{"formula": "WMoSTe3", "sg": "P21/m", "xc": "GLLB-SC", "hole effective mass (harmonic mean over directions) [mₑ]": 2.186}
{"formula": "ordered Ta₀.₃₇₅Nb₀.₆₂₅P", "sg": "P1", "case": "Ge on the P site (site 1 of 5), 1 out of 16", "xc": "r2SCAN meta-GGA", "energy of substitution [eV]": 1.94}
{"formula": "ordered Ge₀.₆₈₇₅Si₀.₃₁₂₅", "sg": "Cm", "case": "neutral Ge vacancy (site 8 of 11), supercell size: 48 atoms, chemical potential limit: Ge-rich", "xc": "MACE-MPA-0 (machine-learned potential)", "remark": "doubtful: a label or description may not fit the structure that was computed", "E_form [eV]": 1.98}
{"formula": "Rh₃NiB₂(100)", "sg": "C2/m", "case": "film 10.9 angstroms in thickness", "xc": "r²SCAN+rVV10", "workfunction [eV]": 4.88}
{"formula": "Ba₆IrPt(11-20)", "sg": "R-3", "case": "film 11.4 angstroms in thickness", "xc": "optB88-vdW", "remark": "doubtful: it includes the strain energy of another functional's geometry", "surface energy γ [J m-2]": 0.54}
{"formula": "LiZn2GaO4", "sg": "I-42m", "case": "neutral Li vacancy, 32-atom cell", "xc": "DD-r²SCANH", "computed E_gap (HOMO-LUMO) [eV]": 0.000, "total spin magnetic moment of the cell [Bohr magnetons]": 1, "maximum spin magnetic moment on a single atom [Bohr magnetons]": 0.236}
{"formula": "BaMgBiH", "sg": "P3m1", "case": "(11-20) surface, 4.8 Å film", "xc": "MS-PBEl", "electron affinity (EA) [eV]": 2.40}
{"formula": "InMnVF6", "sg": "P312", "case": "(11-20) surface, 8.2 Å film", "xc": "HSE06 hybrid DFT", "net spin moment [μB per atom]": 0.78}
{"formula": "AuCuInSn₃", "sg": "P3m1", "xc": "HSE06 hybrid DFT", "N(E) within ~0.4 eV of EF [states/eV per atom]": 0.326}
{"formula": "La₈AsSe₄S₃", "sg": "R-3m", "case": "Y on the La site (next to 3 S and 3 Se), 1 out of 16", "xc": "optB88-vdW", "N(E) within ~0.4 eV of EF [states/eV per atom]": 0.450}
{"formula": "RhPtNiAl3", "sg": "P4mm", "case": "neutral Rh vacancy, 24-atom cell, from the pure elements", "xc": "MACE-MPA-0 (machine-learned potential)", "E_form [eV]": 2.06}
{"formula": "Tl3SeF", "sg": "P21/m", "case": "(010) surface, 8.5 Å film", "xc": "HSE06 hybrid DFT", "ionisation energy [eV]": 4.68}